Computed values

crystal, symmetry, case, functional, calculated band gap [eV]
monoclinic Rb2S6Tb3Tl, #12, -, HISS, 3.15
trigonal Cu2Ni3Ru, #156, -, GAM, 0.00
cubic SiW, #198, -, HSE, 0.00
monoclinic Mg2O8Si2Sn, #12, on the lattice of Mg2SnGe2O8, B3LYP, 5.20